Calculated properties

We ran r2SCAN+rVV10 on a lead dopant on a tin site in Ta₂SnO₆ [C2/c] (sublattice concentration 1/4) and found that its theoretical largest eigenvalue gap in the neighborhood of the Fermi level is 2.537 eV and its theoretical E_gap (HOMO-LUMO) is 2.537 eV.

When the (11-20) surface of NiBiTe [P3m1] (12.0 Å film) is calculated with hybrid DFT (HSE06), the density of states within about 0.2 eV of the Fermi energy is 0.266 states/eV per atom.

When a tellurium dopant on an antimony site in Ga₃NPSb [C2] (sublattice concentration 1/5) is calculated with DFT (r2SCAN), the cell length a is 5.386 Å, the length of lattice vector b is 16.05 Å, the c-axis length is 3.797 Å, the average distance from the impurity site to the 4 nearest atoms is 2.640 Å and the relative change in volume per atom is 0.522 %.

We ran PBEsol+DMFT on the neutral fluorine interstitial in CrSb₃S₈ [R3̄m] (simulation box of 24 atoms) and found that its max. long-lived d moment (PM state) is 2.363 Bohr magnetons and its maximum short-time (τ = 0) d-shell moment is 2.844 Bohr magnetons.

When a (0 1 0)-oriented Mg₂Zn₂Se₃Te surface [Cm] (film thickness 8.3 Å) is calculated with DFT-LDA, the CBM depth below vacuum is 3.98 eV.

When the neutral scandium vacancy (site 1 of 2) in Sc₄InAlN₆ [P2/m] (simulation box of 24 atoms) is calculated with DFT (PBEsol), the theoretical largest eigenvalue gap in the neighborhood of the Fermi level is 1.288 eV and the theoretical E_gap (HOMO-LUMO) is 0.000 eV.

When a neutral arsenic interstitial in Al₂PAs [P3m1] (simulation box of 64 atoms) is calculated with TASK, the theoretical E_gap (HOMO-LUMO) is 0.000 eV.

We ran hybrid DFT (HSE06) on a (1 1 0)-oriented MgSc₅Ni₄ surface [P4/mmm] (film thickness 8.9 Å) and found that its theoretical band gap is 0.00 eV.

When a hafnium dopant on a zirconium site (15-fold site) in Zr₂CoGe₂ [C2/m] (x_Hf = 8.33%) is calculated with hybrid DFT (HSE06) (remark: doubtful: this method may have relaxed the cell to another structure than the given one), the density of states within about 0.4 eV of the Fermi energy is 0.409 states/eV per atom.

We ran HISS on a (112̄0)-oriented Li₃CuCl₄ surface [R3m] (film thickness 5.7 Å) and found that its CBM depth below vacuum is 1.77 eV.

We ran HISS on a (1 0 0)-oriented Cs₂YbCl₄ surface [I4/mmm] (film thickness 5.3 Å) and found that its theoretical band gap is 3.44 eV.

When Ag₅Au₃O₈ [P1̄] is calculated with DFT (PBEsol) (remark: doubtful: it relaxed to a cell whose proportions differ from the given one's by over 8%), the theoretical band gap is 0.00 eV.

We ran hybrid DFT (HSE06) on the neutral palladium vacancy (next to 4 Mg, 4 Pd and 4 Pt) in Mg₂PtPd₃ [Cmmm] (36-atom supercell, referenced to the pure elements) (remark: doubtful: it includes the strain energy of another functional's geometry) and found that its formation energy E_f is 1.67 eV.

When Cd₂Mn₃O₈ [C2/m] is calculated with DFT-LDA (remark: not the ground state), the maximum spin magnetic moment on a single atom is 2.958 Bohr magnetons.

We ran vdW-DF-C09 on PdAu₄In [C2/m] and found that its density of states within about 0.4 eV of the Fermi energy is 0.316 states/eV per atom.

We ran DFT (PBEsol) on Sb₄SeTe₅ [Imm2] (remark: without LO-TO splitting) and found that its highest phonon wavenumber at q = 0 (without LO–TO splitting) is 141 cm^-1.

When Ru2RhAl3 [P-3m1] is calculated with DFT-LDA (remark: doubtful: it includes the strain energy of another functional's geometry), the formation enthalpy is -0.80 eV per atom.

When Hf₃NiO [Cmcm] is calculated with PET-MAD-S 1.6 (machine-learned potential), the average volume per atom is 15.4 Å3/atom.

When the (100) surface of La3Co2Si2N3 [I4/mmm] (7.5 Å film) is calculated with DFT (r2SCAN), the surface energy is 1.67 J/m2.

When a lead dopant on an aluminum site (site 3 of 3) in Sc₂GaAl₃N₆ [P4mm] (sublattice concentration 1/12) is calculated with OFR2 (remark: doubtful: it includes the strain energy of another functional's geometry), the substitutional energy is 6.13 eV.

We ran hybrid DFT (HSE06) on a tin dopant on an aluminum site in purple plague (AuAl₂) [Fm3̄m] (sublattice concentration 1/16) (remark: doubtful: it includes the strain energy of another functional's geometry) and found that its substitutional energy is 0.80 eV.

When ScNiAl₂ [Cmcm] is calculated with SevenNet-0 (machine-learned potential), the average volume per atom is 15.9 Å3/atom.

We ran DFT (r2SCAN) on CeSbTe [P4/nmm] (remark: doubtful: the cell isn't fully relaxed) and found that its formation enthalpy is -1.34 eV per atom.

When a neutral selenium-on-sulfur antisite (site 2 of 5) in a sheet of Hf₂TiS₅Se (27-atom supercell, referenced to the pure elements) is calculated with DFT (PBEsol), the formation energy E_f is 0.43 eV.